amorphous Ga-Zn mixed oxide with a molar Ga-to-Zn ratio of 1:5, Zn atom (bonded to 4 O; 2.86 Å from the defect) at interstitial H (charge +1; as a hydroxyl; nearest metals Zn at 2.4 Å, Zn at 2.5 Å, Zn at 2.6 Å, Zn at 2.8 Å and Zn at 2.8 Å) by LAK on r2SCAN geometries (remark: such values missed their lab check; a learned potential made the glass) → ⁶⁷Zn quadrupole coupling constant (C_Q) 8.5 MHz
amorphous In-Zn mixed oxide with a molar In-to-Zn ratio of 1:2, Zn atom (with a share of the trapped electrons; neighbours O at 1.93, 1.99 and 2.15 Å; nearest metal Zn at 2.36 Å; 2.96 Å from the defect) at interstitial H (charge -1; as a hydroxyl; nearest metals Zn at 2.2 Å, Zn at 2.5 Å, Zn at 2.6 Å, In at 2.8 Å and In at 2.9 Å) by r2SCAN (remark: such values missed their lab check; a learned potential made the glass; it may ionize in a larger cell; metals trap two of the electrons, and in HSE06 such forms are almost never as stable as charge +1) → ⁶⁷Zn quadrupole coupling constant (C_Q) 22.9 MHz, ηQ 0.39